Calculated properties

| Formula | System | Theory | Remark | ¹⁷O isotropic hfcc [MHz] | Smallest-magnitude principal value of the ¹⁷O hyperfine tensor [MHz] | Intermediate-magnitude ¹⁷O A-tensor principal component [MHz] | ¹⁷O hyperfine coupling A<sub>zz</sub> (largest-magnitude principal value) [MHz] |
|---|---|---|---|---|---|---|---|
| amorphous In-Ga-Zn oxide (In:Ga:Zn = 1:2:1) | O atom (neighbours Zn at 1.95 Å (which has 4 O), Zn at 1.97 Å (5 O), In at 2.11 Å (5 O), Zn at 2.13 Å (4 O); 2.52 Å from the defect) at interstitial H (charge 0; as unbonded H; nearest metals Zn at 2.3 Å, Ga at 2.5 Å, Zn at 2.7 Å, Ga at 2.7 Å and In at 2.7 Å) | DFT-r2SCAN | a learned potential made the glass; this form is never the stable one in HSE06 | -13.7 | -5.3 | -5.5 | -30.4 |
| non-crystalline Ga<sub>2</sub>O<sub>3</sub> | O atom (neighbours Ga at 1.80 Å (which has 4 O), Ga at 1.85 Å (4 O); 2.67 Å from the defect) at an O vacancy (charge +1; the missing O was bonded to 3 Ga; nearest metals Ga at 1.5 Å, Ga at 1.8 Å, Ga at 2.3 Å, Ga at 3.2 Å and Ga at 3.3 Å) | LAK on r²SCAN geometries | not checked against measurements; a learned potential made the glass; this form is never the stable one in HSE06 | -42.2 | -20.9 | -21.1 | -84.5 |